Computed values

nitrided SiO2 film on a 4H-SiC(11-20) substrate, Si atom (bonded to 4 C at 1.85 to 1.96 Å; 3.0 Å from the defect's centre; 5.3 Å into the 4H-SiC from the other interface) at interstitial H (charge +1; 7.3 Å into the 4H-SiC from the interface) in a stack by PBEsol ΔSCF on HSE06 geometries (remark: atoms' shifts narrowly missed their lab check; one small model of the interface; the frozen core made Si's shifts 12% too large in test molecules) -> core-level Si 2p binding-energy shift (relative to the mean line inside the 4H-SiC without the defect) 0.85 eV, initial-state part of the Si 2p shift (relative to the mean line inside the 4H-SiC without the defect) 0.85 eV, final-state (screening) part of the Si 2p shift (relative to the mean line inside the 4H-SiC without the defect) 0.00 eV